α-cristobalite SiO2(101) with 2.4 OSiMe3 and 2.4 OH per nm², Br atom (bonded to Ti; one of 4 alike) of intact adsorbed TiBr4, coverage 0.61 per nm² by r2SCAN ΔSCF on r2SCAN+rVV10 geometries (remark: its lab check passed, but had no case like this; one of several forms of this termination) => Br 3d5/2 core ionization energy (relative to the vacuum level of the surface with no adsorbate, calibrated using one experimental peak) 74.11 eV
bare zinc-blende ZnS(110), Br atom (bonded to Zn of the surface; accepting an H bond from S) of reacted HBr (split into Br (on Zn) and H (on S)), 0.82 nm⁻² coverage by HSE06 ΔSCF on r2SCAN+rVV10 geometries (remark: its lab check passed, but had no case like this; other products may be lower) => Br 3d5/2 core ionization energy (relative to the vacuum level of the surface with no adsorbate, calibrated using one experimental peak) 73.57 eV
(2×2)-O/Ru(0001) (0.25 ML, hcp hollow), Br atom (bonded to 3 Ru of the surface) of reacted TiBr4 (split into Br3Ti (on O and Ru) and Br (on Ru)), 0.99 nm⁻² coverage by r2SCAN ΔSCF on r2SCAN+rVV10 geometries (remark: its lab check passed, but had no case like this; other products may be lower) => binding energy of the Br 3d5/2 photoemission line (zero at the Fermi level, calibrated using one measured line) 69.14 eV
uncovered (111) face of CoSi2 with a terminal silicon–cobalt–silicon trilayer, Br atom (in Br2Si; bonded to Si; one of 2 alike) of reacted SiBr4 (split into Br2Si (on Co and Si) and 2 × Br (on Co and Si)), 0.91 nm⁻² coverage by RPBE ΔSCF on r2SCAN+rVV10 geometries (remark: its lab check passed, but had no case like this; other products may be lower) => binding energy of the Br 3d5/2 photoemission line (zero at the Fermi level, calibrated using one measured line) 68.95 eV